r²SCAN + T-matrix and Boltzmann transport gives Ga on C's site in 3C-SiC in F-43m (charge +2, 3 unpaired electrons, no free-carrier scattering) (remark: this method missed its lab check on dopants that give free carriers; the defect's scattering is probably a little low; leaves out scattering by the defect's spin or reorientation; may not be converged in the phonon mesh) a κL at 300 K with 1 × 10¹⁷ defects/cm³ of 501 W/m·K, a κL at 300 K with 1 × 10¹⁸ defects/cm³ of 476 W/m·K, a kL (300 K, defect conc. 1e19 cm⁻³) of 384 W/m·K and a phononic thermal conductivity at 300 K with 1 × 10²⁰ defects per cubic centimeter of 209 W/m·K.